Calculated properties

* GaN:Zn,Ta (33.3 and 16.7 cat%, respectively), layered hexagonal structure with the layers fixed flat, fully relaxed, single Ga24Zn16Ta8N48 SQS: PBEsol (remark: not checked against measurements) unit-cell edge length a 3.379 Å, unit-cell dimension along the c axis 4.694 Å
* wurtzite gallium(III) nitride, Fe_{Ga} center, charge 0, spin 5/2, about C3v symmetry, nucleus: N with 3 Ga at 1.95 Å and 1 Fe at 1.97 Å, 1.97 Å from the atom with the most spin: DD-PBE0 on HSE06 geometries isotropic part of the nitrogen-14 hyperfine tensor 4.95 MHz, ¹⁴N anisotropic hyperfine constant b (A∥ = a + 2b) 0.97 MHz, ¹⁴N nuclear quadrupole coupling constant -0.74 MHz, net unpaired spin inside the atomic Voronoi polyhedron 0.172 electrons
* fluorinated beta-Ga2O3(010), 11.6 F/nm², ligand transfer F* + HCl → Cl* + HF, which hands Cl to a top Ga atom (originally bonded to 3 F and 2 O), surface area of 1.37 nm² per cell: r²SCAN+rVV10 (remark: the surface is metastable, as it has a lower form) length of the newly formed Cl-Ga bond in the product 2.35 Å
* wurtzite AlN with Be on 16.7% of the cation sites and Ge on 16.7% of the cation sites, stress-free, one quasi-random Al32Be8Ge8N48 cell: r²SCAN+rVV10 mean Born effective charge of N, ⊥ c -2.51 e, mean Z*33 of N (3 ∥ c) -2.66 e
* surface reaction RhCl3* → RhCl2* + Cl* on the Si-terminated MnP-type RhSi(011) surface (axes b < a < c): rev-vdW-DF2 (remark: the barrier may be too low, as DFT didn't follow the whole path; it probably has a faster way to split) TS Rh···Cl distance (bond cleavage) 4.15 Å, modulus of the imaginary harmonic frequency of the transition structure on a rigid slab 61 cm-1, net Bader charge of the adsorbate at the transition state -1.47 e, zero-point energy correction to the forward activation energy -0.01 eV
* gas-phase dissociation AlMe(vinyl)⁻ → Al(vinyl) + CH3⁻: ωB97M-V//ωB97X-D3(BJ) (remark: not checked against measurements) D(0 K) 2.76 eV
* He–Zn pair (neutral atoms, isolated), lowest state found, φ defined by V(r) = (Z_1Z_2e²/4πε_0r)φ(r): scalar-relativistic r²SCAN (remark: not checked against measurements) screening function at r = 0.25 Å 0.229, screening function at r = 0.3 Å 0.178, screening function at r = 0.35 Å 0.140, screening function at r = 0.4 Å 0.113, screening function at r = 0.45 Å 0.0928, screening function at r = 0.5 Å 0.0775
* first transition state in the aqueous oxidation of the Ge-Ge bond of GeH(GeH3)F-GeH3 (a cluster model of germanium) by H2O2, 3 further explicit waters, etchant at 1 mol/L, multistep oxidation; at this point: Ge-O forms and 2 H transfers: B3LYP-D4/C-PCM r(Ge–Ge_leaving) 2.444 Å, magnitude of the imaginary wavenumber 440 cm-1, forming Ge–O bond distance 2.050 Å, angle between the incoming and leaving groups at the reaction center 96 °
* amorphous InGaZnO4 (cooled at 270 K/ps), O atom (bonded to 3 In and 1 Zn; 2.36 Å from the defect) at interstitial H (charge -1; as a hydroxyl; nearest metals Ga at 2.4 Å, In at 2.5 Å, Zn at 2.6 Å, In at 2.7 Å and Zn at 2.7 Å): LAK on r²SCAN geometries (remark: such values missed their lab check; a learned potential made the glass; it may ionize in a larger cell; metals trap two of the electrons, and in HSE06 such forms are almost never as stable as charge +1; includes a lasting rearrangement of the glass) C_Q(¹⁷O) 1.45 MHz
* Si(001)-2×1 with all other surface sites capped by H, band of the antisymmetric Ge-H stretch of GeH3 bonded to Ge (2 modes per cell) at the reacting site after the step GeH4(g) → GeH3* + H* (at the two atoms of one dimer (bare Ge and bare Ge)), in-plane cell area of 2.4 nm²: PBEsol (remark: not checked against measurements; the product may have lower forms; rough, from few k-points) IIR per cell (in-plane, x + y) 230 km/mol
* CH3-functionalized a-SiO2 with 4.1 Si-CH3 sites per nm², O atom (in O2; bonded to O, and to Si of the surface) of reacted O3 (split into CH3O (with CH3 from the slab, with no bond to the surface) and O2 (on C and Si)), adsorbed at an areal density of 0.69/nm²: r²SCAN on r²SCAN+rVV10 geometries (remark: one small patch, and a learned potential made the glass; other products may be lower) O Bader charge (ground state) -0.84 e, O Bader charge (core-hole state, incl. hole charge) -0.46 e, adsorbate's uptake of Bader electrons in response to core ionisation (overstates the charge transfer) 0.24
* Cu2O(100) surface bearing 5.6 bridging OH groups per nm², representing the native oxide of copper, tricarbonyl(trimethylenemethane)ruthenium adsorbed, supercell area 1.43 nm², p_gas = 10 Pa: transition-state theory on HSE06-D3(BJ)//r²SCAN+rVV10 (remark: not checked against measurements) log10(equilibrium coverage) of the molecularly adsorbed species at 250 °C, as a fraction of sites and with reactions neglected -6.0
* amorphous Si2N2O with 1.7 NH2, 3.4 OH and 3.4 NH per nm², C atom (in C5HF6O2, which has no bond to the surface; bonded to 3 F and C; one of 2 alike) of reacted hexafluoroacetylacetone (enol) (split into C5HF6O2 (with no bond to the surface) and H (on N)), adsorbed at an areal density of 0.85/nm²: r²SCAN on r²SCAN+rVV10 geometries (remark: one small patch, and a learned potential made the glass; the surface is metastable, as it has a lower form; other products may be lower) C Bader charge (ground state) 1.83 e, C Bader charge (core-hole state, incl. hole charge) 0.89 e, adsorbate's uptake of Bader electrons in response to core ionisation (overstates the charge transfer) 0.07, initial-state ΔBE(C 1s) range across like atoms (max − min) 0.13 eV
* free-standing (-111) slab of monoclinic (P21/c) Hf0.5Zr0.5O2 with 3 cation layers, ordering: alternating Hf/Zr planes, surface substitution: O → 2 F, substitutions per face per cell: 4, cell area: 44 Å²: PBEsol on r²SCAN+rVV10 geometries (remark: not checked against measurements) γ_surf (mean of both faces, relative to the crystal and free HF and H2O at 0 K) -0.98 J/m², energy with respect to the bulk monoclinic (P21/c) phase and isolated HF and H2O molecules at 0 K -446.7 meV per cation, energy of the exchange reaction between the bare film and HF, evolving H2O, per O replaced by 2 F (negative if exothermic) -1.445 eV, abs(E_vac(top face) − E_vac(bottom face)) 0.02 eV
* a-Si3N4 surface bearing 4.3 NH2 groups and 4.3 NH groups per nm², reaction MoF6 → MoF5* + F* (opening one of the surface's Si-N bonds), A = 1.16 nm² per cell: rev-vdW-DF2//r²SCAN+rVV10 (remark: not checked against measurements; its edge-sharing tetrahedra may be unusually reactive; one patch of a glass that a learned potential made; the slab has a lower form) reaction energy from the separated reactants to the adsorbed products -1.65 eV
* indium gallium oxide (amorphous, 1 In per 1 Ga), O atom (neighbours Ga at 1.86 Å (which has 3 O), Ga at 1.94 Å (5 O), In at 2.07 Å (7 O); 3.32 Å from the defect) at an O vacancy (charge 0; the missing O was bonded to 1 In and 2 Ga; nearest metals Ga at 1.6 Å, In at 1.6 Å, Ga at 2.7 Å, Ga at 3.0 Å and In at 3.2 Å), 1 eV line broadening, absolute energy scale set by the measured peak of ZnO: r²SCAN with half a core hole (remark: such values missed their lab check; a learned potential made the glass) O K-edge onset energy (σ = 0.25 Mb) 531.81 eV, intensity-weighted mean energy of the O K-edge absorption (528–548 eV) 539.32 eV, O K-edge XAS peak position (1st of 3 peaks) 534.0 eV, O K-edge XAS peak position (peak 2 of 3) 536.5 eV, O K-edge absorption peak energy (3rd of 3 peaks) 540.5 eV
* Si(100)-(2×1), with one OH and one H on each dimer, and every OH on the same side of the row versus amorphous SiO2 with 4.1 OH per nm², initial uptake of Mo(CO)6 with no inhibitor, precursor partial pressure 10 Pa: transition-state theory on rev-vdW-DF2//r²SCAN+rVV10 (no better than guessing on published processes) (remark: this method missed its lab check on sticking probabilities; first steps on ideal surfaces, not a film's selectivity; one patch of a glass that a learned potential made; the slab has a lower form; this approach missed its lab check on selectivity) log10 of the uptake rate on hydroxylated Si over that on SiO2 (150 °C) -4.1, log10 of the uptake rate on hydroxylated Si over that on SiO2 (250 °C) -3.3, log10 of the uptake rate on hydroxylated Si over that on SiO2 (350 °C) -2.7
* NiAs-type SnIr, geometry optimized at the r²SCAN level: LAK + Boltzmann transport with a constant mean free path (remark: the same calculation in r2SCAN missed its lab check; a component's sign depends on the scattering that is assumed) ordinary RH at 295 K (H ∥ a, low-field limit, negative if electron-like) -0.785 ×10⁻¹⁰ m³/C, ordinary weak-field Hall coefficient at 295 K with the field along the c axis (negative for electron-like carriers) -0.770 ×10⁻¹⁰ m³/C, direction-averaged ordinary low-field Hall coefficient RH at 295 K (negative for electrons) -0.780 ×10⁻¹⁰ m³/C
* amorphous mixed oxide of indium, gallium and zinc in the atomic proportions 4:1:1, hydroxyl's O at interstitial H (charge +1): HSE06 on r²SCAN geometries (remark: such values missed their lab check; a learned potential made the glass; some sites aren't minima in HSE06; some sites include a lasting rearrangement of the glass) size of the quadrupole coupling C_Q of ¹⁷O (mean over the 5 sites where it's bonded to 3 In) 5.08 MHz
* gaseous Co(PF3)3, name: tris(trifluorophosphine)cobalt: ωB97M-V without VV10//ωB97X-D3(BJ) dipole moment 0.23 D
* B20 cobalt monosilicide [P2_13, no. 198], Pd_{Co} center: PBEsol (remark: not checked against measurements) P_min, lowest principal value of the elastic dipole tensor Pij (P > 0 for expansion) 8.3 eV, middle principal value of the elastic dipole tensor Pij (positive = expands the crystal) 8.3 eV, largest principal value of the elastic dipole tensor (positive for lattice expansion) 10.7 eV
* the aqueous cleavage of the Ge-Si bond of Ge(SiH3)(OH)2-SiH3 (a cluster model of SiGe) by F⁻, 4 further explicit waters, etchant at 1 mol/L, associative path: ωB97M-V/SMD//B3LYP-D4 (remark: this method missed its lab check) G(reactant complex) − G(separated reactants) at 25 °C 19.6 kJ/mol, G(TS1) − G(separated reactants) for Ge–F formation at 25 °C 31.6 kJ/mol, relative Gibbs energy of intermediate 1 (adduct, 25 °C, separated reactants = 0) 26.9 kJ/mol, Gibbs free energy of TS2 (Ge–Si bond cleavage) relative to the separated reactants at 25 °C 118.8 kJ/mol, relative Gibbs energy ΔG of INT2 (bond cleaved, incoming group bound to the central atom, 25 °C, separated reactants as zero) 114.8 kJ/mol, free energy of the third transition state (2 hydrogen transfers) relative to the isolated reactants at 25 °C 132.7 kJ/mol
* five-coordinate site of GaF3(01-12), reaction Ga* + 3 F* + 3 SiI4(g) → Ga vacancy + GaI3(g) + 3 SiFI3(g) at a top Ga atom (originally bonded to 5 F), surface area of 2.01 nm² per cell: RPBE//r²SCAN+rVV10 (remark: r2SCAN+rVV10 missed its lab check on which materials etch) total reaction energy per atom removed -0.85 eV
* a parallel bilayer of WS2 on MoS2 sliding from AbA BcB to AbA CaC stacking, sites lettered from the bottom, anions in capitals, strained to a common lattice: LDA (remark: not checked against measurements) peak interfacial shear stress for layers sliding out of the AbA CaC configuration 643 MPa
* Ir [Fm-3m], jump of one solute Rh atom into a neighboring Ir vacancy, 2.72 Å jump with fractional vector 0, 0.5, 0.5: RPBE + a wind-force scattering model (remark: the same calculation in r2SCAN missed its lab check; the calculated sign isn't robust; its sign is often wrong in transition metals) electron-wind coefficient K = Z*_wind ρ for current along the jump (negative for a push along the electron flow) -1 uOhm cm
* (001)-oriented SnF4 surface, reaction Sn* + F* + H2(g) → SnH* + HF(g) at a top Sn atom (originally bonded to 6 F), surface area of 1.65 nm² per cell: rev-vdW-DF2//r²SCAN+rVV10 (remark: not checked against measurements; a state may be metastable) ligand uptake energy (negative = exothermic) 0.08 eV
* layer of Al adatoms on the (111) surface of Ni, in-plane cell area 0.85 nm²: optB88-vdW//rev-vdW-DF2 (remark: not checked against measurements) mean formation energy per adsorbate at 1.2 per nm², against Al(s) -0.73 eV, mean formation energy per adsorbate at 9.4 per nm², against Al(s) -0.96 eV, mean formation energy per adsorbate at 11.8 per nm², against Al(s) -0.89 eV, mean formation energy per adsorbate at 14.2 per nm², against Al(s) -0.83 eV, mean formation energy per adsorbate at 15.3 per nm², against Al(s) -0.78 eV, mean formation energy per adsorbate at 18.9 per nm², against Al(s) -0.41 eV
* bare α-Al2O3(0001), reaction Al(OCH3)3* + 3 H* (on O) → Al vacancy holding 3 H + Al(OCH3)3(g) at a top Al atom (originally bonded to 3 O), 1.37 nm² cell: RPBE//r²SCAN+rVV10 (remark: not checked against measurements) energy required for desorption of the etch product 4.31 eV
* pristine monoclinic HfO2(-111), B atom (in B2H6; bonded to 4 H, and to Hf of the surface) of reacted B2H6 (rearranged), adsorbed at an areal density of 0.76/nm²: r²SCAN ΔSCF on r²SCAN+rVV10 geometries (remark: not checked against measurements; other products may be lower) B 1s binding energy shift relative to B bonded to 4 H and B in gas-phase B2H6 -3.22 eV, initial-state contribution to the B 1s core-level shift relative to B bonded to 4 H and B in gas-phase B2H6 -1.05 eV, B 1s final-state shift vs. B with 4 H and one B as nearest neighbors in B2H6 vapor -2.17 eV
* bare NiSi (010) substrate (Pnma axes, b < a, c), Cl atom (bonded to Mo, and to Ni of the surface) of intact adsorbed MoOCl4, adsorbed at an areal density of 0.89/nm²: r²SCAN+rVV10 (remark: the thin slab distorts; the surface is metastable, as it has a lower form; at best metastable, as a reacted form is lower) r(Cl-Mo) 2.40 Å, interatomic distance of the Cl-Ni bond (adsorbate to substrate) 2.23 Å, vertical distance above the highest heavy atom of the adsorbate-free surface 2.5 Å
* Zn–Sn pair (neutral atoms, isolated), lowest state identified, spin-unrestricted SCF: scalar-relativistic r²SCAN total spin squared ⟨S²⟩ at an interatomic distance of 1.3 Å 2.01, total spin squared ⟨S²⟩ at an interatomic distance of 1.4 Å 2.01, total spin squared ⟨S²⟩ at an interatomic distance of 1.5 Å 2.01, total spin squared ⟨S²⟩ at an interatomic distance of 1.6 Å 2.01, total spin squared ⟨S²⟩ at an interatomic distance of 1.8 Å 2.01, total spin squared ⟨S²⟩ at an interatomic distance of 2 Å 2.01
* hydroxylated m-ZrO2(-111) with 4.5 × 10¹⁴ bridging OH/cm², reaction C5H7O2* + H2O → Hacac + OH* at a full inhibitor layer of acetylacetone (enol) (bound by Hacac + OH* → C5H7O2* + H2O; 3.0 per nm²), supercell area 1.33 nm², p_gas = 10 Pa: transition-state theory on HSE06-D3(BJ)//r²SCAN+rVV10 (remark: r2SCAN+rVV10 missed its lab check on layers' densities and losses; an upper limit) Arrhenius Ea of the reaction from the adsorbed state at 250 °C 1.56 eV, log10 of the first-order rate constant for reaction of the adsorbed species, in s⁻¹, at 250 °C -2.6, log10 γ (γ = reaction probability per collision) at 250 °C -13.2